Computed values

compound	space group	system	method	remark	result
trigonal Ge2 In2 O5	P$\bar{3}$m1	-	HSE06@PBE	-	computed minimum direct band gap 1.309 eV
orthorhombic Nb1 Si2 Ta1	Cmmm	-	PBE	-	ρ$_{calc}$ 8.648 g cm⁻³; mean NN distance 2.597 Å; unit-cell edge length a 3.567 Å; cell parameter along the b axis 4.701 Å; c lattice constant 7.559 Å; mean bond length between the Nb site and its 12 nearest neighbours 2.854 Å
orthorhombic Co1 Ni1 Pt1	Imm2	-	vdW-DF-cx	-	density of states within about 0.2 eV of the Fermi energy 0.954 states/eV per atom; mean Fermi velocity ⟨v$_{F}$⟩ 3.228 10⁵ m/s; spin polarization near the Fermi level -60.75 %; largest atomic spin magnetic moment 1.796 μ_B
monoclinic O8 Sn1 Ti3	C2/m	-1.2% biaxial strain parallel to (001)	GFN1-xTB (tight binding)	-	hole conductivity effective mass (directional harmonic mean) 0.871 mₑ; strain energy per atom 1.794 meV/atom; mean in-plane stress (negative in compression) -2.687 GPa
trigonal Se8 Sn1 Ti2 V1	P$\bar{3}$m1	-3.6% biaxial strain parallel to (0001)	LDA (VWN)	-	net magnetization 0.05 μB per atom
rhombohedral metallic silver (Ag)	R$\bar{3}$m	-	GFN1-xTB (tight binding)	-	frequency of the lowest Γ-point optical mode (negative values denote imaginary frequencies) 55.88 1/cm
rhombohedral Al1 Ga1 P1 Sb1	R3m	same cell size and shape as GaAlAsSb	PBE	-	mean NN distance 2.512 Å; mean bond length between the P site and its 4 nearest neighbours 2.525 Å
orthorhombic Ca2 K3 O6 Sb1	Fddd	-	PBEsol	-	computed energy band gap 2.84 eV
tetragonal Fe2 S1 Se1	P4/nmm	-	rev-vdW-DF2	doubtful	unit-cell edge length a 3.600 Å; c lattice constant 10.47 Å; ρ$_{calc}$ 5.450 g cm⁻³; mean NN distance 2.233 Å; shortest S–X distance (X in the first shell) 2.169 Å; longest S–neighbour distance in the first coordination sphere 2.169 Å
orthorhombic K1 La1 Si4	Pmmm	-	SCAN	doubtful: it includes the strain energy of another functional's geometry	enthalpy of formation -0.23 eV atom⁻¹
Al3PAs2	I-4m2	+3.6% uniaxial strain along [001]	PBEsol	-	computed energy band gap 1.24 eV
monoclinic Mg3 N4 Sc2	C2/c	-	PBE	-	volume 12.8 Å^3/atom
InGaAsSb	P2221	-	PBE	-	unit-cell edge length a 6.192 Å; cell parameter along the b axis 6.229 Å; c lattice constant 6.183 Å; ρ$_{calc}$ 5.309 g cm⁻³; mean NN distance 2.625 Å
monoclinic palladium(II) selenate (PdSeO$_{4}$)	C2/c	[100], [010] shear strain component = +1.2%	PBE0@PBE	-	computed minimum direct band gap 4.047 eV
orthorhombic Co4 Fe2 Mn1 Ni5	Pmmm	at a pressure of 8 GPa	AM05	-	net magnetization 1.27 μB per atom
LiLaCdP2	Pmmm	-	r²SCAN	-	Hill-averaged shear modulus G$_{H}$ 37.12 GPa; E$_{VRH}$ 93.59 GPa; Poisson's ratio ν$_{H}$ in the Hill approximation 0.261; longitudinal wave velocity of the polycrystalline aggregate 4.650 km/s; transverse sound velocity v$_{t}$ of the polycrystalline aggregate 2.645 km/s; Debye temperature from elastic constants 322.2 K